{"compound": "formation of AlCl2* and Cl* from AlCl3* on the Al/Rh-terminated RhAl(110) slab with CH2CHCH2 preadsorbed at a surface density of 3.0 nm⁻²", "system": "periodic surface cell of 1.01 square nanometres", "method": "rev-vdW-DF2", "TS Al···Cl distance (bond cleavage) [angstrom]": 2.85, "imaginary frequency of the transition state (magnitude, rigid slab) [cm⁻¹]": 31, "net charge on the adsorbate at the saddle point (Bader partitioning) [e]": -0.27, "zero-point energy correction to the forward activation energy [eV]": -0.02}